DFT results

- B2 cobalt aluminide (Pm-3m), +1.2% shear strain between [110] and [001]: LDA lowest ω_opt(Γ) (< 0 if imaginary) 342.7 cm-1